First-principles data

Within r2SCAN+rVV10, an Al<sub>2</sub>TiO<sub>5</sub> (010) [Cmcm]/Ge (111) [Fd-3m] stack, lattice match 2 is found to have a work of separation per unit area of 1.20 J m-2, a shortest nearest-neighbour distance across the interface of 1.89 Å and an interface dipole of 0.742 eV.